crystal	system	functional	remark	result
amorphous gallium zinc oxide with an atomic Ga:Zn ratio of 5:1	O atom (bonded to 3 Ga; 3.95 Å from the defect) at an O vacancy (charge 0; the missing O was bonded to 3 Ga; nearest metals Ga at 1.6 Å, Ga at 1.6 Å, Ga at 2.3 Å, Ga at 3.3 Å and Ga at 3.7 Å)	r2SCAN	not checked against measurements; a learned potential made the glass; with the core hole its sign may differ	initial-state O 1s binding-energy shift (relative to its element's mean in the defect-free film) 0.74 eV; initial-state O 1s binding-energy shift (relative to the same atom without the defect) 0.18 eV
pristine ($\bar{1}$11) facet of m-HfO$_{2}$	C atom (in C4H10N; bonded to 3 H and C; one of 3 alike) of reacted SiH2(NHtBu)2 (split into C4H12NSi (on Hf and O) and C4H10N (on Hf)), surface coverage 0.76 nm⁻²	PBEsol ΔSCF on r2SCAN+rVV10 geometries	its lab check passed, but had no case like this; other products may be lower	core-level C 1s binding energy (from the vacuum level of the adsorbate-free surface, calibrated to one measured line) 289.96 eV